DFT results

r2SCAN+U predicts that K₄Cu₂O₃ in P1̄, triclinic has a shear modulus of 12 GPa and a Young's modulus of 31 GPa.

r2SCAN+rVV10 predicts that Rb5TaTl2As4 in Pnma has a shear modulus of 9 GPa and a Young's modulus of 22 GPa.

r2SCAN+rVV10 gives Ba₈AgP₅ in P222₁, orthorhombic a shear modulus of 19 GPa and a Young's modulus of 48 GPa.

r2SCAN+U gives NiMnO2 in R-3m a shear modulus of 86 GPa and a Young's modulus of 224 GPa.

r2SCAN gives Th₄CN₃ in Pm3̄m, cubic a shear modulus of 91 GPa and a Young's modulus of 234 GPa.

r2SCAN predicts that Mg5Al6O14 in P-1 has a shear modulus of 113 GPa and a Young's modulus of 282 GPa.

r2SCAN+rVV10 gives K₂AgInP₂ in Ibam, orthorhombic a shear modulus of 18 GPa and a Young's modulus of 45 GPa.

r2SCAN predicts that Sc₂Os₃Si in P6₃/mmc, hexagonal has a shear modulus of 71 GPa and a Young's modulus of 193 GPa.